{"formula": "gas-phase reaction FeI2 → FeI + I", "xc": "a collision-limit estimate on PBE0-D3(BJ)", "remark": "not checked against measurements; a ground state's spin is unsure", "upper-bound log10 k(p→∞) at 200 °C, with k in s⁻¹": -20.4, "upper-bound log10 k(p→∞) at 300 °C, with k in s⁻¹": -14.0, "upper-bound log10 k(p→∞) at 400 °C, with k in s⁻¹": -9.5}
{"formula": "gas-phase reaction Mo(EtCp)2H2 → Mo(EtCp)H2 + EtCp", "xc": "a collision-limit estimate on CCSD(T)//PBE0-D3(BJ)", "remark": "not checked against measurements; a ground state's spin is unsure", "upper-bound log10 k(p→∞) at 200 °C, with k in s⁻¹": -33.9, "upper-bound log10 k(p→∞) at 300 °C, with k in s⁻¹": -23.8, "upper-bound log10 k(p→∞) at 400 °C, with k in s⁻¹": -16.7}
{"formula": "gas-phase reaction SnMe2(NH2)2 → SnMe(NH2)2 + Me", "xc": "a collision-limit estimate on ωB97M-V//PBE0-D3(BJ)", "remark": "not checked against measurements", "upper-bound log10 k(p→∞) at 200 °C, with k in s⁻¹": -12.2, "upper-bound log10 k(p→∞) at 300 °C, with k in s⁻¹": -6.8, "upper-bound log10 k(p→∞) at 400 °C, with k in s⁻¹": -3.0}
{"formula": "gas-phase reaction La(OtBu)3 → La(OtBu)2 + OtBu", "xc": "a collision-limit estimate on ωB97M(2)//PBE0-D3(BJ)", "remark": "not checked against measurements", "upper-bound log10 k(p→∞) at 200 °C, with k in s⁻¹": -30.1, "upper-bound log10 k(p→∞) at 300 °C, with k in s⁻¹": -21.3, "upper-bound log10 k(p→∞) at 400 °C, with k in s⁻¹": -15.1}
{"formula": "the gas-phase reaction SeMeI → SeMe + I", "xc": "a collision-limit estimate on ωB97M-V//PBE0-D3(BJ)", "remark": "not checked against measurements; spin-orbit coupling is treated only roughly", "upper-bound log10 k(p→∞) at 200 °C, with k in s⁻¹": -1.8, "upper-bound log10 k(p→∞) at 300 °C, with k in s⁻¹": 1.2, "upper-bound log10 k(p→∞) at 400 °C, with k in s⁻¹": 3.3}
{"formula": "gas-phase reaction MoO2F2 → MoO2F + F", "xc": "a collision-limit estimate on ωB97M-V//PBE0-D3(BJ)", "remark": "not checked against measurements", "upper-bound log10 k(p→∞) at 200 °C, with k in s⁻¹": -41.8, "upper-bound log10 k(p→∞) at 300 °C, with k in s⁻¹": -31.4, "upper-bound log10 k(p→∞) at 400 °C, with k in s⁻¹": -24.1}
{"formula": "the gas-phase reaction GeMe3(OPh) → GeMe3 + OPh", "xc": "a collision-limit estimate on PBE0-D3(BJ)", "remark": "not checked against measurements", "upper-bound log10 k(p→∞) at 200 °C, with k in s⁻¹": -15.4, "upper-bound log10 k(p→∞) at 300 °C, with k in s⁻¹": -9.3, "upper-bound log10 k(p→∞) at 400 °C, with k in s⁻¹": -5.0}
{"formula": "the gas-phase reaction SiF3(acac) → SiF3 + acac", "case": "acac: acetylacetonato", "xc": "a collision-limit estimate on r²SCAN-D4//PBE0-D3(BJ)", "remark": "not checked against measurements", "upper-bound log10 k(p→∞) at 200 °C, with k in s⁻¹": -28.5, "upper-bound log10 k(p→∞) at 300 °C, with k in s⁻¹": -19.9, "upper-bound log10 k(p→∞) at 400 °C, with k in s⁻¹": -13.8}
{"formula": "gas-phase reaction Rh(Me-amd)(cod) → Rh(Me-amd) + cod", "case": "Me-amd: N,N'-dimethylacetamidinato, cod: 1,5-cyclooctadiene", "xc": "a collision-limit estimate on PBE0-D3(BJ)", "remark": "not checked against measurements; a ground state's spin is unsure", "upper-bound log10 k(p→∞) at 200 °C, with k in s⁻¹": -19.9, "upper-bound log10 k(p→∞) at 300 °C, with k in s⁻¹": -12.8, "upper-bound log10 k(p→∞) at 400 °C, with k in s⁻¹": -7.8}
{"formula": "gas-phase reaction W(OEt)5 → W(OEt)4 + OEt", "xc": "a collision-limit estimate on ωB97M(2)//PBE0-D3(BJ)", "remark": "not checked against measurements", "upper-bound log10 k(p→∞) at 200 °C, with k in s⁻¹": -15.0, "upper-bound log10 k(p→∞) at 300 °C, with k in s⁻¹": -8.9, "upper-bound log10 k(p→∞) at 400 °C, with k in s⁻¹": -4.6}
{"formula": "gas-phase reaction TaBr5 → TaBr4 + Br", "xc": "a collision-limit estimate on r²SCAN-D4//PBE0-D3(BJ)", "remark": "not checked against measurements", "upper-bound log10 k(p→∞) at 200 °C, with k in s⁻¹": -14.1, "upper-bound log10 k(p→∞) at 300 °C, with k in s⁻¹": -8.7, "upper-bound log10 k(p→∞) at 400 °C, with k in s⁻¹": -4.9}
{"formula": "the gas-phase reaction ZrF3(OH) → ZrF2(OH) + F", "xc": "a collision-limit estimate on CCSD(T)//PBE0-D3(BJ)", "remark": "not checked against measurements", "upper-bound log10 k(p→∞) at 200 °C, with k in s⁻¹": -54.3, "upper-bound log10 k(p→∞) at 300 °C, with k in s⁻¹": -41.8, "upper-bound log10 k(p→∞) at 400 °C, with k in s⁻¹": -33.1}